orthorhombic LiNb4O6 (space group Pmmm)
functional: r²SCAN
reflectance trough wavelength: 480 nm
reflectance at the local minimum of the reflection spectrum: 36 %

Mn2O3F (space group Cmcm)
functional: HSE
calculated minimum direct band gap: 1.63 eV